| formula | symmetry | functional | remark | ω_max(Γ) [1/cm] |
|---|---|---|---|---|
| trigonal Ti6Sn2O | P-3m1 | PBEsol | without LO-TO splitting | 510 |